CuSn2 (R-3m, rhombohedral), with the lattice vectors of AuSn2 by DFT-PBEsol => density of states within about 0.2 eV of the Fermi level 0.502 states/eV per atom, Drude plasma energy (mean over directions) 8.229 eV, Drude plasma energy (in the basal plane) 8.675 eV, Drude plasma energy (along c) 7.254 eV, resistivity times mean free path, ρλ (mean over directions) 8.841 10⁻¹⁶ Ω m², resistivity times mean free path, ρλ (in the basal plane) 8.025 10⁻¹⁶ Ω m²
MgNb2Si2 (P4/mbm, tetragonal), with the lattice vectors of MgMo2Si2 by hybrid DFT (HSE06) => density of states within about 0.2 eV of the Fermi level 0.454 states/eV per atom
Ta7Pt (I4/mmm) by hybrid DFT (HSE06) => density of states within about 0.2 eV of the Fermi level 0.580 states/eV per atom
Ti2Bi (I4/mmm), +1% biaxial strain in the (100) plane by DFT-PBEsol => density of states within about 0.2 eV of the Fermi level 1.245 states/eV per atom, energy relative to the unstrained cell 1.307 meV/atom, mean in-plane stress, positive in tension 0.917 GPa
MoPd2Au2 (P-3m1) by LAK => density of states within about 0.2 eV of the Fermi level 0.728 states/eV per atom
RhPtNi2Ge2 (P4mm, tetragonal) by DFT (LDA) => density of states within about 0.2 eV of the Fermi level 0.434 states/eV per atom
hcp Ru (P63/mmc), +1.5% uniaxial strain along [11-20] by rSCAN => density of states within about 0.2 eV of the Fermi level 0.777 states/eV per atom, mean Fermi velocity 6.696 10⁵ m/s
Cu2AuIn (P4/mmm, tetragonal) by optPBE-vdW => density of states within about 0.2 eV of the Fermi level 0.277 states/eV per atom, mean Fermi velocity 11.40 10⁵ m/s, shear modulus (Hill average) 26.58 GPa, Young's modulus (Hill average) 73.53 GPa, elastic constant C11 141.8 GPa, elastic constant C12 78.86 GPa